DFT results

| crystal | symmetry | case | theory | result |
|---|---|---|---|---|
| NaAlSi | Cmme | Sn dopant on a Si site, (110)-oriented, in-plane biaxial strain of -1%, 1 of 8 sites doped | DFT-PBE | lattice parameter along the a axis 5.787 Å; lattice parameter b 5.987 Å; length of lattice vector c 7.275 Å; mean distance between the dopant and its 4 nearest neighbours 2.784 Å; relative change in volume per atom 1.539 % |
| Fe₃NiP₂ | Pmn2₁ | - | DFT-PBEsol | lattice parameter along the a axis 3.504 Å; lattice parameter b 5.558 Å; length of lattice vector c 6.516 Å; D_calc 7.541 g/cm3; average nearest-neighbor distance 2.171 Å; smallest interatomic separation 2.137 Å |
| SnSiO₄ | Cmmm | - | DFT-PBE | lattice parameter along the a axis 6.328 Å; lattice parameter b 6.506 Å; length of lattice vector c 2.979 Å; D_calc 5.708 g/cm3; average nearest-neighbor distance 1.854 Å; smallest interatomic separation 1.775 Å |
| RuIr | P6̄m2 | - | DFT-PBEsol | lattice parameter along the a axis 2.706 Å; length of lattice vector c 4.316 Å; D_calc 17.80 g/cm3; average nearest-neighbor distance 2.664 Å; smallest interatomic separation 2.664 Å |
| W2MoGe2Si4 | Imm2 | - | DFT-PBE | lattice parameter along the a axis 3.264 Å; lattice parameter b 9.799 Å; length of lattice vector c 8.005 Å; D_calc 9.356 g/cm3; average nearest-neighbor distance 2.615 Å; smallest interatomic separation 2.582 Å |
| Al₂PAs | R3m | In dopant on an Al site (next to 1 As and 3 P), 1-in-14 replacement | DFT-r2SCAN | lattice parameter along the a axis 3.961 Å; length of lattice vector c 19.40 Å; mean distance between the dopant and its 4 nearest neighbours 2.566 Å; relative change in volume per atom 1.545 % |
| Ge₃SiO₈ | P2/m | - | DFT-r2SCAN | lattice parameter along the a axis 4.351 Å; lattice parameter b 2.821 Å; length of lattice vector c 8.720 Å |
| CuPt-ordered InAlP2 | R3m | - | DFT-PBE | lattice parameter along the a axis 4.051 Å; length of lattice vector c 19.84 Å; D_calc 3.598 g/cm3; average nearest-neighbor distance 2.427 Å; avg. distance from In to its 4 NNs 2.540 Å |
| ZrTiP2Cl2 | Pmm2 | - | PBE+D3(BJ) | lattice parameter along the a axis 3.545 Å; lattice parameter b 5.017 Å; length of lattice vector c 7.226 Å; D_calc 3.514 g/cm3; average nearest-neighbor distance 2.497 Å; average interlayer spacing 7.226 Å |
| GaAs | I-4m2 | under -3% of biaxial strain in the (001) plane | DFT-PBEsol | lattice parameter along the a axis 3.883 Å; length of lattice vector c 5.874 Å |
| LaAl₂Ge₂ | P3̄m1 | In dopant on a Ge site, 1-in-12 replacement | DFT-PBE | lattice parameter along the a axis 4.353 Å; length of lattice vector c 7.064 Å; mean distance between the dopant and its 4 nearest neighbours 2.704 Å; relative change in volume per atom 1.491 % |
| In₂SeS | - | ultrathin sheet | DFT-PBEsol | lattice parameter along the a axis 3.910 Å; lattice parameter b 20.29 Å; average nearest-neighbor distance 2.555 Å; distance between the outermost atomic planes 5.423 Å; avg. distance from In to its 4 NNs 2.623 Å |
| Na₃BN₂ | P2₁/c | Hg dopant on a B site, 1-in-4 replacement | DFT-PBE | lattice parameter along the a axis 5.872 Å; lattice parameter b 8.508 Å; length of lattice vector c 7.981 Å; mean distance between the dopant and its 2 nearest neighbours 2.005 Å; relative change in volume per atom 9.572 % |
| IrAsI | P3m1 | - | PBE+D3(BJ) | lattice parameter along the a axis 3.800 Å; D_calc 9.778 g/cm3; average nearest-neighbor distance 2.558 Å; average interlayer spacing 5.350 Å |
| HfZrO₄ (HZO) | P4̄m2 | Sb dopant on a Zr site, 1-in-4 replacement | DFT-PBE | lattice parameter along the a axis 3.617 Å; length of lattice vector c 5.286 Å; mean distance between the dopant and its 4 nearest neighbours 2.103 Å; relative change in volume per atom 1.244 % |
| Ti₂N₂ClBr | R3m | Se dopant on a Cl site, 1-in-4 replacement | PBE+D3(BJ) | lattice parameter along the a axis 3.394 Å; length of lattice vector c 27.61 Å; mean distance between the dopant and its 6 nearest neighbours 2.813 Å; relative change in volume per atom -0.031 % |